Computed values

compound & case & functional & remark & log10 of the relative uptake rate on Mo(110) versus Si3N4 at 150 °C & log10 of the relative uptake rate on Mo(110) versus Si3N4 at 250 °C & log10 of the relative uptake rate on Mo(110) versus Si3N4 at 350 °C \\
\hline
bare Mo(110) against amorphous Si3N4 having 4.3 NH2 and 4.3 NH sites per nm² & initial uptake of Mo(CO)6 after the inhibitor trimethoxy(phenyl)silane (100 Pa; a full layer wherever it stays), p_precursor = 10 Pa & transition-state theory on optB88-vdW//r2SCAN+rVV10 (no better than guessing on published processes) & r2SCAN+rVV10 missed its lab check on sticking probabilities; first steps on ideal surfaces, not a film's selectivity; one patch of a glass that a learned potential made; the slab has a lower form; this approach missed its lab check on selectivity; uptake on Mo(110) is rough & 10.4 & 9.2 & 8.4 \\